First-principles data

Task: estimate the r²SCAN result for Ba2AlRuO6 [Fm-3m, #225] (T = 300 K).
Answer: 50% quantile of the κL-weighted phonon frequency distribution 62 cm^-1 and 90% quantile of the κL-weighted phonon frequency distribution 261 cm^-1

Task: estimate the r2SCAN+rVV10 result for BaAu2GeSe2S2 [C2, #5].
Answer: isochoric specific heat capacity (298 K) 0.227 kJ/(kg K)